DFT results

NbC (Fm-3m), Ti on Nb's site; optB86b-vdW on r2SCAN geometries (remark: not checked against measurements); dissolution energy of Ti with elemental bulk Ti and Nb as reference states: -0.86 eV
CoSi2 (cobalt disilicide) (Fm-3m), K_Si, rich limits from the elemental reference phases or the onset of spontaneous vacancy formation, neglecting secondary compound phases; optB86b-vdW on r2SCAN geometries (remark: not checked against measurements); K impurity formation energy in the Co-rich limit, referenced to bulk K: 4.87 eV; K impurity formation energy in the Si-rich limit, referenced to bulk K: 5.54 eV
TaN (tantalum mononitride) (P-6m2), Sn_i; RPBE on r2SCAN geometries (remark: not checked against measurements; it pushes an atom of N off its site); E_sol(Sn) vs. bulk Sn: 14.15 eV
an extra Co atom in amorphous Y2O3, charge +3, Fermi level at mid-gap, mean over cells' lowest sites; PBEsol on r2SCAN geometries (remark: not checked against measurements; a learned potential made the glass; the glass settled further in some cells); E_sol vs. bulk Co: 2.48 eV; solution energy with a gas-phase Co atom as reference: -3.34 eV